barium magnesium silver germanide (BaMg2AgGe) (I4mm), Zn-for-Ge substitution, sublattice concentration 1/5
functional: PET-OMat-S (machine-learned potential)
ΔE_sub: 1.00 eV

Bi2O2Te (I4/mmm), As-for-Te substitution, sublattice concentration 1/5
functional: SCAN+rVV10
remark: doubtful: it includes the strain energy of another functional's geometry
ΔE_sub: 1.58 eV

SrRh2SiGe (Cmme), As-for-Si substitution, sublattice concentration 1/6
functional: rev-vdW-DF2
remark: doubtful: it includes the strain energy of another functional's geometry
ΔE_sub: 0.37 eV

Hf6Zr2CN7 (Pmmm), O-for-N substitution (site 5 of 5), sublattice concentration 1/14
functional: HSE06
ΔE_sub: -0.91 eV

CrVO4-type InPO4, Tl-for-In substitution, sublattice concentration 1/6
functional: r²SCAN-L
remark: doubtful: it includes the strain energy of another functional's geometry
ΔE_sub: 2.74 eV

Ga5P4Sb (Cm), Cd substituting for Ga (site 3 of 5), 1 in 15
functional: LDA
remark: doubtful: it includes the strain energy of another functional's geometry
ΔE_sub: 0.86 eV

V5Sb4 (I4/m), Nb substituting for V (12-fold site), 1 in 15
functional: LDA
remark: doubtful: it includes the strain energy of another functional's geometry
ΔE_sub: -0.29 eV

strontium aluminum bismuth oxide (Sr2AlBiO6) (P2_1/c), Sn-for-Al substitution, sublattice concentration 1/4
functional: WC
remark: doubtful: it includes the strain energy of another functional's geometry
ΔE_sub: 3.28 eV

zinc-blende GaSb (F-43m), W substituting for Ga, 1 in 16
functional: HSE06
remark: doubtful: it includes the strain energy of another functional's geometry
ΔE_sub: 4.40 eV

Ba4SbSe2Br (I4/mmm), P-for-Se substitution, sublattice concentration 1/8
functional: AM05
remark: doubtful: it includes the strain energy of another functional's geometry
ΔE_sub: 2.66 eV

strontium hafnium sulfide (Sr2Hf3S8) (C2/m), Cl-for-S substitution (site 1 of 3), sublattice concentration 1/16
functional: PBEsol
ΔE_sub: 0.24 eV

Ba2BiTaO6 (C2/m), Lu substituting for Ba, 1 in 6
functional: optB88-vdW
remark: doubtful: it includes the strain energy of another functional's geometry
ΔE_sub: 1.00 eV